Computed values

[r²SCAN+rVV10 with independent particles and HSE06's gap, at 800 nm] CsLu3As2Se2 (No. 166), gap: HSE06, wavelength: 800, thickness: 500: refractive index n at 800 nm (below the direct band gap) = 3.31, optical birefringence at λ = 800 nm (provided ħω is below the direct bandgap) = 0.265